First-principles data

1. Mg4Zn4S7Se (P3m1), +3% biaxial strain in the (10-10) plane: AM05 theoretical smallest direct gap 1.749 eV
2. cubic Zn₄P₆N₁₂S (I-43m): GW (G₀W₀@r²SCAN) theoretical smallest direct gap 6.163 eV
3. rhombohedral Sc₂Al₂GaN₅ (R-3m): GGA-PBEsol theoretical smallest direct gap 2.130 eV
4. rhombohedral Sc₃Ga₂Al₂N₇ (R3m), [11-20] axis strained uniaxially by +2.4%: HSE06 hybrid DFT theoretical smallest direct gap 2.491 eV, hole mass (harmonic mean over directions) 0.546 m_e, energy relative to the unstrained cell 6.594 meV/atom, uniaxial stress, positive in tension 8.719 GPa